Computed values

Ru3Ni (Pmm2, no. 25) by MACE-MPA-0 (machine-learned potential) => shear modulus (Hill average) 145.6 GPa, Young's modulus (Hill average) 375.3 GPa, Poisson's ratio (Hill average) 0.289, longitudinal speed of sound in a polycrystal 6.565 km/s, transverse speed of sound in a polycrystal 3.575 km/s, elastic Debye temperature 502.5 K
Pt7In3 (C2/m, no. 12) by r²SCAN => shortest distance from In to its first shell of neighbours 2.760 Å, longest distance from In to its first shell of neighbours 3.122 Å
FePt2Pd6 (C2/m, no. 12) by PBEsol+SOC => density of states within about 0.2 eV of the Fermi level 1.094 states/eV per atom, largest spin moment on one atom 3.257 μB, largest orbital moment on one atom, in size 0.058 μB
LuNi4Ga2Al (R-3m, no. 166), (10-10) biaxial strain, ε = -1% by MACE-MPA-0 (machine-learned potential) => energy relative to the unstrained cell 0.900 meV/atom, mean in-plane stress, positive in tension -1.034 GPa
WMoO4 (Amm2) by r²SCAN (remark: doubtful: it includes the strain energy of another functional's geometry) => formation energy -2.1 eV per atom
Sr2Cr3Ge2 (Pmma, no. 51) by GGA-PBE => formation energy -0.1 eV per atom
HfFe4Al8 (I4/mmm, no. 139), 2.5 GPa by r²SCAN (remark: doubtful) => volume 14 Å³ per atom
YInTa2O8 (P2, no. 3), fixed LaYTa2O8 cell by r²SCAN => mean distance to the nearest neighbour 2.003 Å, mean distance from the In site to its 8 nearest neighbours 2.473 Å
Ir3Cd7 (Im-3m, no. 229), (111) biaxial strain, ε∥ = -1.5%, ε⊥ = 0 by GGA-PBEsol => density of states within about 0.4 eV of the Fermi level 0.497 states/eV per atom, energy relative to the unstrained cell 5.979 meV/atom, mean in-plane stress, positive in tension -3.196 GPa
Fe4Ga (I4/m, no. 87) by PBEsol+DMFT => largest lasting moment of a d shell in the paramagnet 1.441 μB, largest instantaneous moment of a d shell 2.202 μB, mass enhancement of the quasiparticles 3.504
C12H14N4O6Cd (P-1, no. 2) by evGW0@r2SCAN => computed band gap 5.6 eV
Zn4Cd6SeSTe8 (P1, no. 1), (001) biaxial strain, ε = +1% by mTASK => computed band gap 2.1 eV
MnPt6In (P4/mmm) by r2SCAN-L => magnetic moment 0.5 μB per atom
Sc4AuCu2Zn (R-3m, no. 166) by rMS-RPBEl (remark: doubtful: it includes the strain energy of another functional's geometry) => formation energy -0.5 eV per atom
CaZn2As2 (P4/nmm, no. 129), fixed CaCu2As2 cell by r²SCAN => reflectance at 589 nm 55.51 %, refractive index at 589 nm 1.865, refractive index at 193 nm 1.134, extinction coefficient at 193 nm 2.272
Ru2IrO6 (P-3m1, no. 164), (0001) biaxial strain, ε = +1.6% by r²SCAN => volume 10 Å³ per atom
NiAg2CuO4 (P2/m, no. 10), (001) biaxial strain, ε = -0.5% by GGA-PBEsol (remark: doubtful) => volume 11 Å³ per atom
Ti2NbMoS8 (Pmm2, no. 25), uniaxial [100] strain of -2% by r2SCAN+rVV10 => lattice constant a 3.233 Å, lattice constant b 12.19 Å, lattice constant c 5.752 Å, density 3.965 g/cm³, mean distance to the nearest neighbour 2.420 Å, shortest distance from S to its first shell of neighbours 2.415 Å
HfTi3O8 (C2/m, no. 12) by GGA-PBEsol => volume 11 Å³ per atom
CrCo2Ge (P4/mmm), +1.6% biaxial strain in the (110) plane by GGA-PBEsol => lattice constant a 3.923 Å, lattice constant c 3.018 Å, density 8.675 g/cm³, mean distance to the nearest neighbour 2.475 Å, shortest distance from Co to its first shell of neighbours 2.475 Å, longest distance from Co to its first shell of neighbours 3.018 Å
Ti2FeNi9 (P4/mmm, no. 123) by GGA-PBEsol (remark: without LO-TO splitting) => highest zone-center phonon 300 cm⁻¹
CrGaB2O6 (R-3, no. 148), ↑↑↓ spin order by GGA-PBEsol => magnetic moment 0.1 μB per atom
Sn2VS3Te3 (P3m1, no. 156) by SCAN => density of states within about 0.2 eV of the Fermi level 0.481 states/eV per atom, spin polarisation near the Fermi level 39.74 %, largest spin moment on one atom 1.782 μB
Ag2AlGaO4 (P2/m, no. 10), fixed Ag2ScAlO4 cell by HSE => computed band gap 2.3 eV
Ba2OsBiO6 (R-3) by MACE-MPA-0 (machine-learned potential) (remark: doubtful: the cell is unstable against strain in DFT) => shear modulus (Hill average) 25.94 GPa, Young's modulus (Hill average) 72.96 GPa, elastic constant C11 173.9 GPa, elastic constant C12 135.3 GPa, elastic constant C13 98.78 GPa, elastic constant C33 163.6 GPa
ScMn2Ge4 (I4/mmm, no. 139) by MACE-MPA-0 (machine-learned potential) (remark: doubtful: the cell is unstable against strain in DFT) => shear modulus (Hill average) 16.41 GPa, Young's modulus (Hill average) 46.03 GPa, elastic constant C11 116.5 GPa, elastic constant C12 93.96 GPa, elastic constant C13 30.18 GPa, elastic constant C33 167.6 GPa
TaMoCo3Cu (R3m, no. 160) by DFT-LDA (remark: doubtful: the result may owe much to the strain of another method's geometry) => magnetic moment 0.3 μB per atom
HfVO4 (I41md, no. 109), uniaxial [100] strain of +0.5% by r²SCAN => magnetic moment 0.2 μB per atom
MgCd4Zn2Te7 (Imm2, no. 44), uniaxial [100] strain of -2% by GGA-PBEsol => volume 32 Å³ per atom
Sr2ZrPt3Sb4 (P-4m2, no. 115), (001) biaxial strain, ε = +2.4% by r²SCAN (remark: doubtful) => energy relative to the unstrained cell 7.818 meV/atom
Zr2Ti2Ge3 (C2/m, no. 12) by SCAN => density of states within about 0.2 eV of the Fermi level 0.604 states/eV per atom
RbCdBiBr6 (P312), on the lattice of CsCdBiBr6 by r²SCAN => elastic constant C33 8.36 GPa, elastic constant C44 3.02 GPa, Poisson's ratio (Hill average) 0.301, longitudinal speed of sound in a polycrystal 1.881 km/s, transverse speed of sound in a polycrystal 1.004 km/s, elastic Debye temperature 96.09 K